DFT results

AlIn$_3$O$_6$ (space group #146) (biaxially strained by +2.4% in the (0001) plane) was studied in MACE-MPA-0 (machine-learned potential), where its atomic volume equals 12.2 Å3/atom.

lithium niobate-type GeO$_3$Zn (biaxially strained by +2% in the (0001) plane) was studied in DFT-PBEsol, where its atomic volume equals 9.8 Å3/atom.

Within TPSS, CrN (space group P-6m2) (+2.4% biaxial strain in the (11-20) plane, other dimensions held) is found to have a density of states within about 0.2 eV of the Fermi energy of 0.759 states/eV per atom and an average electron speed at the Fermi level of 3.153 10⁵ m/s.

GeSiCSn (space group Pmm2) (at 15 GPa) was studied in rSCAN, where its density of states within about 0.2 eV of the Fermi energy equals 0.213 states/eV per atom and its average electron speed at the Fermi level equals 9.438 10⁵ m/s.